{"compound": "one Al atom on a free-standing 1H-WS2 monolayer with an S tetravacancy, two adjacent sites vacant in both the top and bottom faces", "method": "RPBE on r²SCAN+rVV10 geometries", "remark": "not checked against measurements; leaving the opening costs more", "barrier to cross the sheet from its landing position [eV]": 1.32}